## lone Pb ad-atom on Ag(111)
r2SCAN+rVV10 results
shortest adatom–Ag bond length at the saddle point of the hop with the lowest activation energy: 2.77 Å
adatom height at the transition state of the easiest hop, relative to the clean surface's outermost atom: 2.23 Å
q_Bader at the saddle point of the easiest hop: 0.35 e
adatom spin moment magnitude (Hirshfeld) at the lowest-barrier hopping saddle point: 0.00 Bohr magnetons